{"compound": "amorphous Ga-Zn oxide (Ga:Zn = 1:2)", "system": "Zn atom (bonded to 4 O; 2.93 Å from the defect) at an O vacancy (charge 0; the missing O was bonded to 2 Ga and 1 Zn; nearest metals Ga at 1.6 Å, Ga at 1.6 Å, Zn at 2.9 Å, Zn at 3.4 Å and Zn at 3.4 Å)", "method": "LAK on r2SCAN geometries", "remark": "such values missed their lab check; a learned potential made the glass; includes a lasting rearrangement of the glass", "⁶⁷Zn quadrupolar coupling constant C_Q [MHz]": 10.7}
{"compound": "a-In–Ga–Zn–O with cation ratio In:Ga:Zn = 2:1:2", "system": "Zn atom (bonded to 5 O; to 4 O without the defect; 3.00 Å from the defect) at interstitial H (charge -1; as a hydroxyl; nearest metals Zn at 2.6 Å, In at 2.7 Å, In at 2.7 Å, In at 2.8 Å and Zn at 3.0 Å)", "method": "HSE06 on r2SCAN geometries", "remark": "such values missed their lab check; a learned potential made the glass; metals trap two of the electrons, and in HSE06 such forms are almost never as stable as charge +1; includes a lasting rearrangement of the glass", "⁶⁷Zn quadrupolar coupling constant C_Q [MHz]": 29.3}
{"compound": "amorphous InGaZnO4 of low density (5.53 g/cm³)", "system": "Zn atom (bonded to 5 O at 1.95 to 2.20 Å), defect-free, quenched sample 5", "method": "r2SCAN with semicore states", "remark": "such values missed their lab check; a learned potential made the glass", "⁶⁷Zn quadrupolar coupling constant C_Q [MHz]": -24.1}
{"compound": "a-In–Ga–Zn–O with cation ratio In:Ga:Zn = 1:1:4", "system": "Zn atom (bonded to 5 O; to 6 O without the defect; 2.62 Å from the defect) at an O vacancy holding one H (charge -1; as H on metal; the missing O was bonded to 1 In and 3 Zn; nearest metals Ga at 1.5 Å, In at 1.8 Å, Zn at 2.5 Å, Zn at 2.6 Å and Zn at 3.3 Å)", "method": "LAK on r2SCAN geometries", "remark": "such values missed their lab check; a learned potential made the glass; metals trap two of the electrons, and in HSE06 such forms are almost never as stable as charge +1", "⁶⁷Zn quadrupolar coupling constant C_Q [MHz]": 19.9}
{"compound": "a-In–Ga–Zn–O with cation ratio In:Ga:Zn = 4:1:1", "system": "Zn atom (bonded to 4 O; 3.74 Å from the defect) at an O vacancy (charge +2; the missing O was bonded to 1 In, 1 Ga and 2 Zn; nearest metals In at 2.3 Å, Zn at 2.4 Å, Zn at 2.5 Å, Ga at 3.1 Å and Zn at 3.2 Å)", "method": "LAK on r2SCAN geometries", "remark": "such values missed their lab check; a learned potential made the glass; includes a lasting rearrangement of the glass", "⁶⁷Zn quadrupolar coupling constant C_Q [MHz]": 29.7}
{"compound": "amorphous In-Zn-O with In:Zn = 1:2", "system": "Zn atom (bonded to 4 O; 3.55 Å from the defect) at an O vacancy holding one H (charge +1; as H on metal; the missing O was bonded to 2 In and 2 Zn; nearest metals Zn at 2.0 Å, Zn at 2.1 Å, In at 2.1 Å, In at 2.4 Å and Zn at 3.4 Å)", "method": "r2SCAN", "remark": "such values missed their lab check; a learned potential made the glass; the sign means little, as η is near 1", "⁶⁷Zn quadrupolar coupling constant C_Q [MHz]": 20.0, "EFG asymmetry parameter η": 0.93}
{"compound": "amorphous In-Zn-O with In:Zn = 1:3", "system": "Zn atom (bonded to 4 O at 1.89 to 2.08 Å), pristine, quenched model 2", "method": "r2SCAN", "remark": "such values missed their lab check; a learned potential made the glass", "⁶⁷Zn quadrupolar coupling constant C_Q [MHz]": -24.9, "EFG asymmetry parameter η": 0.12}
{"compound": "a-In–Ga–Zn–O with cation ratio In:Ga:Zn = 1:3:6", "system": "Zn atom (bonded to 4 O; 3.98 Å from the defect) at an O vacancy (charge +2; the missing O was bonded to 1 Ga and 2 Zn; nearest metals Zn at 1.9 Å, Ga at 2.4 Å, Zn at 2.5 Å, Ga at 2.8 Å and Zn at 3.6 Å)", "method": "HSE06 on r2SCAN geometries", "remark": "such values missed their lab check; a learned potential made the glass; the sign means little, as η is near 1", "⁶⁷Zn quadrupolar coupling constant C_Q [MHz]": -22.0}
{"compound": "a-In–Ga–Zn–O with cation ratio In:Ga:Zn = 2:2:1", "system": "Zn atom (bonded to 4 O at 1.95 to 2.08 Å), pristine, quenched model 1", "method": "LAK on r2SCAN geometries", "remark": "such values missed their lab check; a learned potential made the glass", "⁶⁷Zn quadrupolar coupling constant C_Q [MHz]": 27.5}
{"compound": "amorphous In-Ga-Zn oxide (In:Ga:Zn = 5:1:6)", "system": "Zn atom (bonded to 4 O; 2.96 Å from the defect) at an O vacancy (charge +2; the missing O was bonded to 2 In and 2 Zn; nearest metals Zn at 2.3 Å, In at 2.4 Å, Zn at 2.5 Å, In at 2.6 Å and Zn at 3.0 Å)", "method": "HSE06 on r2SCAN geometries", "remark": "such values missed their lab check; a learned potential made the glass", "⁶⁷Zn quadrupolar coupling constant C_Q [MHz]": 18.3}
{"compound": "a-In–Ga–Zn–O with cation ratio In:Ga:Zn = 1:3:2", "system": "Zn atom (bonded to 4 O; 3.31 Å from the defect) at an O vacancy holding two H (charge 0; as two H on metals; the missing O was bonded to 2 Ga and 1 Zn; nearest metals Ga at 1.9 Å, Ga at 2.0 Å, Zn at 2.2 Å, Ga at 3.1 Å and Ga at 3.2 Å)", "method": "r2SCAN", "remark": "such values missed their lab check; a learned potential made the glass", "⁶⁷Zn quadrupolar coupling constant C_Q [MHz]": -17.8, "EFG asymmetry parameter η": 0.31}
{"compound": "a-In–Ga–Zn–O with cation ratio In:Ga:Zn = 4:2:3", "system": "Zn atom (bonded to 4 O at 1.91 to 2.06 Å), pristine, quenched model 3", "method": "r2SCAN", "remark": "such values missed their lab check; a learned potential made the glass", "⁶⁷Zn quadrupolar coupling constant C_Q [MHz]": -17.5, "EFG asymmetry parameter η": 0.57}
{"compound": "a-In–Ga–Zn–O with cation ratio In:Ga:Zn = 2:1:1", "system": "Zn atom (bonded to 4 O; 3.64 Å from the defect) at an O vacancy (charge +2; the missing O was bonded to 4 In; nearest metals In at 2.1 Å, In at 2.5 Å, In at 2.6 Å, In at 2.7 Å and Zn at 3.6 Å)", "method": "r2SCAN", "remark": "such values missed their lab check; a learned potential made the glass", "⁶⁷Zn quadrupolar coupling constant C_Q [MHz]": 22.4, "EFG asymmetry parameter η": 0.18}
{"compound": "amorphous In-Zn-O with In:Zn = 1:1", "system": "Zn atom (bonded to 4 O; 2.76 Å from the defect) at interstitial H (charge -1; as H on metal; nearest metals In at 2.0 Å, In at 2.0 Å, Zn at 2.8 Å, In at 2.9 Å and In at 3.8 Å)", "method": "HSE06 on r2SCAN geometries", "remark": "such values missed their lab check; a learned potential made the glass; usually not the lowest form at this charge", "⁶⁷Zn quadrupolar coupling constant C_Q [MHz]": -21.2}
{"compound": "amorphous In-Zn-O with In:Zn = 1:5", "system": "Zn atom (bonded to 4 O; 3.12 Å from the defect) at an O vacancy holding one H (charge -1; as H on metal; the missing O was bonded to 4 Zn; nearest metals Zn at 1.8 Å, Zn at 1.9 Å, Zn at 2.1 Å, Zn at 2.7 Å and Zn at 3.1 Å)", "method": "r2SCAN", "remark": "such values missed their lab check; a learned potential made the glass; it may ionize in a larger cell; metals trap two of the electrons, and in HSE06 such forms are almost never as stable as charge +1", "⁶⁷Zn quadrupolar coupling constant C_Q [MHz]": 14.5, "EFG asymmetry parameter η": 0.46}
{"compound": "amorphous Ga-Zn-O with Ga:Zn = 1:5", "system": "Zn atom (with a share of the trapped electrons; neighbours O at 2.00, 2.00 and 2.18 Å; nearest metal Zn at 2.41 Å; 2.6 Å from the defect) at interstitial H (charge -1; as a hydroxyl; nearest metals Zn at 2.5 Å, Zn at 2.5 Å, Zn at 2.6 Å, Zn at 2.6 Å and Zn at 3.1 Å)", "method": "LAK on r2SCAN geometries", "remark": "such values missed their lab check; a learned potential made the glass; metals trap two of the electrons, and in HSE06 such forms are almost never as stable as charge +1; includes a lasting rearrangement of the glass", "⁶⁷Zn quadrupolar coupling constant C_Q [MHz]": 19.7, "EFG asymmetry parameter η": 0.38}
{"compound": "amorphous In-Zn-O with In:Zn = 2:1", "system": "Zn atom (bonded to 4 O; 3.77 Å from the defect) at interstitial H (charge -1; as H on metal; nearest metals Zn at 1.6 Å, Zn at 1.7 Å, In at 3.0 Å, Zn at 3.3 Å and In at 3.4 Å)", "method": "LAK on r2SCAN geometries", "remark": "such values missed their lab check; a learned potential made the glass; usually not the lowest form at this charge", "⁶⁷Zn quadrupolar coupling constant C_Q [MHz]": 18.7}
{"compound": "a-In–Ga–Zn–O with cation ratio In:Ga:Zn = 3:1:2", "system": "Zn atom (bonded to 4 O; 3.83 Å from the defect) at an O vacancy (charge +2; the missing O was bonded to 1 In, 1 Ga and 2 Zn; nearest metals Zn at 2.6 Å, Zn at 2.9 Å, Ga at 3.1 Å, In at 3.1 Å and In at 3.4 Å)", "method": "r2SCAN", "remark": "such values missed their lab check; a learned potential made the glass; includes a lasting rearrangement of the glass", "⁶⁷Zn quadrupolar coupling constant C_Q [MHz]": -15.6, "EFG asymmetry parameter η": 0.89}
{"compound": "a-In–Ga–Zn–O with cation ratio In:Ga:Zn = 1:1:2", "system": "Zn atom (bonded to 4 O; 3.26 Å from the defect) at an O vacancy holding one H (charge +1; as H on metal; the missing O was bonded to 1 In, 1 Ga and 1 Zn; nearest metals Ga at 1.6 Å, In at 2.1 Å, Zn at 2.4 Å, Zn at 3.2 Å and Zn at 3.3 Å)", "method": "HSE06 on r2SCAN geometries", "remark": "such values missed their lab check; a learned potential made the glass", "⁶⁷Zn quadrupolar coupling constant C_Q [MHz]": -16.0}